Simulation summary

r²SCAN+rVV10//rev-vdW-DF2 predicts that the reaction H2O2* → 2 OH* on Rh(111) precovered with 1.3 hfac per nm² (1.57 nm² cell, hfac: hexafluoroacetylacetonate) (remark: the same calculation in rev-vdW-DF2 missed its lab check on clean surfaces' barriers; an adsorbed state may be short-lived; the saddle is mainly another motion than the bond's breaking; the slab's lower magnetic state isn't used) has a transition-state energy relative to the adsorbed reactant of 0.00 eV.
RPBE//rev-vdW-DF2 predicts that the reaction Mo((CH3)3CN)2Cl2* → Mo((CH3)3CN)Cl2* + (CH3)3CN* on Mo(110) precovered with 5.7 CH3 per nm² (1.75 nm² cell) (remark: a ligand has nearly left the adsorbed molecule; the barrier may be too high, as the path starts above the reactants' lowest state; the reactant is unbound in this method, so this means little) has a transition-state energy relative to the adsorbed reactant of 1.52 eV.
RPBE//rev-vdW-DF2 predicts that the surface reaction N$_2$H$_4$(ads) → 2 NH$_2$(ads) on Ru(10$\bar{1}$5) with 1.8 EtCp per nm² coadsorbed (1.69 nm² cell) has a transition-state energy relative to the adsorbed reactant of 0.13 eV and a reverse activation barrier from the separately adsorbed products of 2.79 eV.
rev-vdW-DF2 predicts that the reaction AlH(iPr-amd)* → Al(iPr-amd)* + H* on Al/Cu-terminated θ-CuAl2(101) (iPr-amd: N,N'-diisopropylacetamidinate) (remark: this method missed its lab check) has a transition-state energy relative to the adsorbed reactant of 0.38 eV.
rev-vdW-DF2 predicts that the elementary step SiH$_3$Cl* → SiH$_3$* + Cl* on the Si termination of TaSi$_2$(10$\bar{1}$2) at 7.9 nm⁻² Br precoverage (1.53 nm² cell) (remark: this method missed its lab check on clean surfaces' barriers; the surface itself rearranges; an adsorbed state may be short-lived; the layer has a lower arrangement that the search missed; the layer rearranges into a higher form than its reference, and a lower one may exist; may include a further rebuilding of the surface) has a transition-state energy relative to the adsorbed reactant of 1.79 eV.
optB88-vdW//rev-vdW-DF2 predicts that the reaction AlH(Me-amd)* → Al(Me-amd)* + H* on Al-terminated Ni2Al3(10-11) (Me-amd: N,N'-dimethylacetamidinate) (remark: the same calculation in rev-vdW-DF2 missed its lab check) has a transition-state energy relative to the adsorbed reactant of 1.10 eV.
r²SCAN+rVV10//rev-vdW-DF2 gives the decomposition of chemisorbed or physisorbed HCN to surface-bound CH and N on Al/Ru-terminated RuAl(110) (remark: the same calculation in rev-vdW-DF2 missed its lab check; the slab's lower magnetic state isn't used) a transition-state energy relative to the adsorbed reactant of 1.48 eV and a transition-state energy relative to the gas-phase reactant of -1.10 eV.
optB88-vdW//rev-vdW-DF2 predicts that the SiCl$_4$* → SiCl$_3$* + Cl* step on Si-terminated NiSi$_2$(111) at a CH$_3$ precoverage of 3.5 nm⁻² (1.15 nm² cell) (remark: the same calculation in rev-vdW-DF2 missed its lab check on clean surfaces' barriers; the saddle is mainly another motion than the bond's breaking) has a transition-state energy relative to the adsorbed reactant of 0.88 eV, a reverse activation barrier from the separately adsorbed products of 1.78 eV, a transition-state energy relative to the gas-phase reactant of 0.28 eV and a ΔE$_a$,app (covered − clean), with gas-phase reference states of 0.18 eV.
r²SCAN+rVV10//rev-vdW-DF2 gives the reaction C2H2* → 2 CH* on Si-terminated ZrSi2(021) (axes c < a < b) (remark: the same calculation in rev-vdW-DF2 missed its lab check) a transition-state energy relative to the adsorbed reactant of 1.35 eV and a transition-state energy relative to the gas-phase reactant of -1.41 eV.
r²SCAN+rVV10//rev-vdW-DF2 predicts that the dissociation of adsorbed Si$_3$H$_8$ into adsorbed SiH$_3$SiH$_2$ and SiH$_3$ on Si-terminated CoSi$_2$(111) with 9.0 preadsorbed Cl atoms per nm² (1.12 nm² cell) (remark: the same calculation in rev-vdW-DF2 missed its lab check on clean surfaces' barriers; the surface itself rearranges; may include a further rebuilding of the surface; only an estimate, as no saddle converged) has a transition-state energy relative to the adsorbed reactant of 2.81 eV and a transition-state energy relative to the gas-phase reactant of 2.45 eV.
r²SCAN+rVV10//rev-vdW-DF2 gives adsorbed CH$_3$OH → adsorbed CH$_3$O + adsorbed H on Ir(111) bearing 2.5 Me-amd ligands per nm² (1.61 nm² cell, Me-amd: N,N'-dimethylacetamidinate) (remark: the same calculation in rev-vdW-DF2 missed its lab check on clean surfaces' barriers) a transition-state energy relative to the adsorbed reactant of 0.62 eV and a reverse activation barrier from the separately adsorbed products of 0.66 eV.
optB88-vdW//rev-vdW-DF2 predicts that the reaction Al(Me-amd)I* → Al(Me-amd)* + I* on Al-terminated NiAl(100) (Me-amd: N,N'-dimethylacetamidinate) (remark: the same calculation in rev-vdW-DF2 missed its lab check) has a transition-state energy relative to the adsorbed reactant of 0.51 eV.
r²SCAN+rVV10//rev-vdW-DF2 predicts that the reaction Ti(CH3)Cl3* → Ti(CH3)Cl2* + Cl* on Al-terminated γ-TiAl(110) precovered with 17.5 Al per nm² (1.37 nm² cell) (remark: the same calculation in rev-vdW-DF2 missed its lab check on clean surfaces' barriers; the energy of spin polarization is rev-vdW-DF2's; DFT didn't follow the whole path; the slab's lower magnetic state isn't used) has a transition-state energy relative to the adsorbed reactant of 0.11 eV and a transition-state energy relative to the gas-phase reactant of -0.29 eV.
r²SCAN+rVV10//rev-vdW-DF2 predicts that the reaction SiH3CH3* → CH3* + SiH3* on Si-terminated PtSi(011) (axes b < a < c) precovered with 15.8 Si per nm² (1.58 nm² cell) (remark: the same calculation in rev-vdW-DF2 missed its lab check on clean surfaces' barriers; the search may have missed a lower arrangement of the layer) has a transition-state energy relative to the adsorbed reactant of 1.90 eV and a transition-state energy relative to the gas-phase reactant of 1.56 eV.
RPBE//rev-vdW-DF2 gives the reaction Pt(cod)* → Pt(cyclo[CH2CH2CHCHCH2CHCHCH])* + H* on Pt(111) (cod: 1,5-cyclooctadiene) a transition-state energy relative to the adsorbed reactant of 1.40 eV.
optB88-vdW//rev-vdW-DF2 gives the reaction HfH(cyclo[CCHCHCHCH])Cp(NH)Cl* → HfH(cyclo[CCHCHCHCH])Cp(NH)* + Cl* on Hf/N-terminated HfN(100) (remark: the same calculation in rev-vdW-DF2 missed its lab check) a transition-state energy relative to the adsorbed reactant of 0.16 eV.